| Compound | Symmetry | Method | Absorption of a small sphere in water (400 to 700 nm) [μm²/μm³] | Absorption of a small sphere in water (700 to 1350 nm) [μm²/μm³] |
|---|---|---|---|---|
| Sn₆InMg₅ | Immm, No. 71 | r2SCAN | 8.1 | 2.0 |
| Ca2NiPt4Ge3 | P-4m2 | r2SCAN | 22 | 5.8 |
| AuPd₄Mo | Pmmm, No. 47 | r2SCAN | 9.1 | 3.0 |
| Ca2CuZn5 | Cmcm | r2SCAN | 21 | 3.0 |
| Rh₅Ti₂As | Pbam, No. 55 | r2SCAN | 6.2 | 2.8 |
| filled skutterudite Ir₄BaAs₁₂ | - | r2SCAN | 4.5 | 6.9 |
| Y8Si5As | I-4 | r2SCAN | 17 | 5.2 |
| GaMgY₂ | P4/mmm, No. 123 | r2SCAN | 17 | 4.0 |
| AgLaO₃ | R3̄c, No. 167 | r2SCAN | 33 | 16 |
| NpH₂ | Fm3̄m, No. 225 | r2SCAN | 22 | 9.1 |
| AlZn₁₁Ba | C2/m, No. 12 | r2SCAN | 7.3 | 2.4 |
| Be₅Rh₆Ta | Immm, No. 71 | r2SCAN | 13 | 6.2 |
| Au₂Pt₇Sr₃ | R3̄m, No. 166 | r2SCAN | 18 | 4.1 |
| BaRh2In | P63/mmc | r2SCAN | 17 | 6.3 |
| PtSrGe₂ | R3̄m, No. 166 | r2SCAN | 20 | 7.9 |
| Al₂NiYb | Cmcm, No. 63 | r2SCAN | 17 | 6.4 |